Simulation summary

Formula  Space group  Theory  Mixing enthalpy with respect to I4/mmm Fr2NiH4 and I4/mmm Fr2NiF4 [meV atom⁻¹]
Fr2NiH2F2  Fmmm  HSE06  24.65